Calculated properties

Pr5Rh4Sn10 (space group P4/mbm) / r²SCAN / D(E_F) with spin-orbit interaction: 0.47 per eV per atom
Pa(SO4)2Cl (space group P-3m1) / r²SCAN / S–O nearest-neighbor distance: 1.42 Å / Pa–O nearest-neighbor distance: 2.24 Å / Pa–Cl nearest-neighbor distance: 2.77 Å
Y5CoAg4 (space group P4/mmm) / r²SCAN / shear modulus of elasticity: 31.8 GPa / tensile modulus: 83.1 GPa / Poisson's ratio (μ): 0.31 / crystallographic density D_x: 6.75 g/cm^3 / bulk modulus B: 72.1 GPa / elastic anisotropy index Aᵁ: 0.09
TiNbMoAl (space group P4mm) / r²SCAN / g(E_F): 0.40 per eV per atom
SrAs2S4 (space group P1) / r²SCAN+rVV10 / As–S nearest-neighbor distance: 2.16 Å / Sr–S nearest-neighbor distance: 2.92 Å
Ba3GeO (space group Imma) / r²SCAN+rVV10 / V_zz at the Ge nucleus: 0.59 ×10²¹ V/m² / η of the EFG at Ge: 0.06 / modulus of the germanium nuclear quadrupole coupling e²Qq/h: 2.79 MHz / position of the highest-frequency peak in the germanium NQR spectrum: 0.465 MHz / V_zz at the O nucleus: 0.73 ×10²¹ V/m² / η of the EFG at O: 0.46
La (space group Im-3m) / r²SCAN / number of 5d electrons per lanthanum atom in filled states: 2.3 / occupied La 5d band center relative to the Fermi level: -0.85 eV / number of 4f electrons per lanthanum atom in filled states: 0.1 / occupied La 4f band center relative to the Fermi level: -0.53 eV
Ba4O3 (space group P-43m) / r²SCAN+rVV10 / electron density-of-states effective mass: 2.2 m_0 / N_C (300 K): 8e+19 cm⁻³ / energy separation to the next conduction band: 0.62 eV / effective mass of a hole (m*_h): 0.54 m_0 / hole density-of-states effective mass: 1.5 m_0 / effective density of states for holes at T = 300 K: 4.4e+19 cm⁻³
TaCrB (space group Pnma) / r²SCAN / reflectance at 450 nm: 52 % / reflectance at 550 nm: 53 % / reflectance at 633 nm: 53 % / reflectance at 650 nm: 53 %
Ba3ScBi3 (space group P21/c) / r²SCAN+rVV10 / ΔE(VB1–VB2): 0.00 eV
Ba5Sr7 (space group Pmm2) / r²SCAN / average volume per atom: 62 Å3/atom
LaIrO5 (space group P-1) / r²SCAN / C24: 19.1 GPa / C25: -12.2 GPa / C26: -42.1 GPa / C34: 39.9 GPa / C35: 40.0 GPa / C36: -14.9 GPa
HfNb2Ga4 (space group I4/mmm) / r²SCAN / ratio of absorption cross-section to particle volume for a small sphere suspended in water at wavelengths of 400 to 700 nm: 12 μm²/μm³ / ratio of absorption cross-section to particle volume for a small sphere suspended in water at wavelengths of 700 to 1350 nm: 4.7 μm²/μm³
K3Mn2O8 (space group R-3m) / r²SCAN+U / CIELAB lightness L*: 53 / CIE a*: -4 / yellowness (b*): 10 / chroma C*: 11
CeCoCd (space group Cmcm) / r²SCAN / number of 4d electrons per cadmium atom in filled states: 9.9 / occupied Cd 4d band center relative to the Fermi level: -9.14 eV
FeAl2Se4 (space group I-4) / r²SCAN / C11: 52.4 GPa / C12: 36.0 GPa / C13: 34.4 GPa / C33: 59.3 GPa / C44: 34.0 GPa / C66: 26.4 GPa